Crystal, Space group, Case, Method, Largest spin moment on one atom [μB]
monoclinic Cr5 Cs1 Se8, #12, at 0.5 GPa, DFT-PBEsol, 2.951
monoclinic Br6 Cr1 Ru1, #12, -, DFT-HSE06, 3.342